First-principles data

formula	symmetry	functional	highest principal lattice thermal conductivity (LTC) at 300 K from an r2SCAN phonon BTE calculation [W/m-K]
AlCuSeS	Cc	r2SCAN meta-GGA	6.46
La3SbN2	Pmmn	r2SCAN meta-GGA	3.73